Simulation summary

When Mg$_{26}$SnSe$_{27}$ (space group Fm$\bar{3}$m) is calculated with B3LYP, the calculated bandgap is 2.69 eV.
We ran r2SCANh on Mg$_2$SnGeP$_4$ (space group I$\bar{4}$) and found that its formation energy per atom is -0.41 eV/atom.
We ran r2SCAN+rVV10 on Pb$_5$S$_2$Br$_6$ (space group C2/m) and found that its magnetic moment is 0.00 Bohr magnetons per atom.
When V$_3$Si$_2$O$_8$ (space group Pc) is calculated with r2SCAN+U, the calculated min. direct gap is 0.60 eV.